Computed values

Q: What does MACE-MPA-0 (machine-learned potential) give for ordered PbSi1.5Ge0.5C2 [I-4m2, no. 119] (in the Sn2Si3C4Ge lattice)?
A: The min. optical phonon freq. at Γ (imag. as negative) is 36.71 cm⁻¹.

Task: estimate the rVV10 result for B1 YN (strained +1.2% in shear between [001] and [110]).
Answer: min. optical phonon freq. at Γ (imag. as negative) 183.2 cm⁻¹

Task: estimate the r2SCAN+D3(BJ) result for Cl2 H1 K1 [I4/mcm, no. 140] (in the KHBr2 lattice).
Answer: min. optical phonon freq. at Γ (imag. as negative) 48.03 cm⁻¹, average high-frequency dielectric constant 2.292, orientationally averaged refractive index in the long-wavelength limit 1.514 and birefringence n∥ − n⊥ relative to the optic axis -0.116

Task: estimate the rVV10 result for Ba2 Ir1 Ni1 [R3m, no. 160].
Answer: min. optical phonon freq. at Γ (imag. as negative) 54.81 cm⁻¹